First-principles data

| Formula | Symmetry | System | Functional | Remark | Result |
|---|---|---|---|---|---|
| non-crystalline In–Ga–Zn oxide with [In]:[Ga]:[Zn] = 2:1:2 | - | O atom (bonded to 1 In, 1 Ga and 1 Zn; 2.87 Å from the defect) at interstitial H (charge -1; as a hydroxyl; nearest metals Ga at 2.3 Å, Zn at 2.4 Å, In at 2.9 Å, Zn at 3.1 Å and In at 3.3 Å) | HSE06 on r2SCAN geometries | such values missed their lab check; a learned potential made the glass; the structure isn't a minimum in HSE06; metals trap two of the electrons, and in HSE06 such forms are almost never as stable as charge +1; includes a lasting rearrangement of the glass | ¹⁷O quadrupolar coupling constant C_Q 5.10 MHz |
| a shorted capacitor of wurtzite Al0.67Sc0.33N (0001) between Mo(110) electrodes | - | 8 cation planes thick, ordered alloy with zigzag chains of the rarer cation, bcc Mo strained to fit the film, abrupt single-domain model, with Ru in place of the metal of the electrode's first plane at its top interface, polarized toward the top interface | r2SCAN+rVV10 | not checked against measurements; an electrode reconstructed | change in the top-interface n-type Schottky barrier height relative to the unmodified interface -0.12 eV |
| RuO2 | P42/mnm | F_i migration, parallel to [001], where diffusion is fastest, HF and H2 partial pressures of 1 bar each, dilute-solution approximation, ignoring compound formation | RPBE + harmonic transition-state theory on rescaled r2SCAN geometries and vibrations | not checked against measurements; run without spin, though r2SCAN would give the crystal moments; one saddle of the network is mostly a move of host atoms, with an assumed prefactor; an unconverged hop may be higher; a lower path may have been missed | log₁₀[Φ/(atoms m⁻¹ s⁻¹)] at 100 °C -50.6; log₁₀[Φ/(atoms m⁻¹ s⁻¹)] at 400 °C -20.3; log₁₀[Φ/(atoms m⁻¹ s⁻¹)] at 800 °C -6.1 |
| amorphous Ga-Zn oxide (Ga:Zn = 1:1) | - | 12 O atoms (those within 4 Å of the defect) at an O vacancy holding one H (charge +1; as H on metal; the missing O was bonded to 2 Ga and 1 Zn; nearest metals Ga at 1.8 Å, Zn at 2.0 Å, Ga at 3.1 Å, Ga at 3.5 Å and Zn at 3.6 Å) | r2SCAN | not checked against measurements; a learned potential made the glass; without the cell's charged background, about 0.2 eV higher per unit of positive charge | initial-state contribution to the mean oxygen 1s binding-energy shift from the same atoms in the absence of the defect 0.06 eV |